Computed values

Calculations on orthorhombic Cs2WO4 [Pnma] with DD-r2SCANH with spin-orbit coupling yield an excess of the least direct gap over the band gap by DD-r2SCANH of 0.00 eV. Calculations on rhombohedral PbCd(BO3)2 [R-3] with HSE06+D3 yield an energy of formation of -1.79 eV/atom.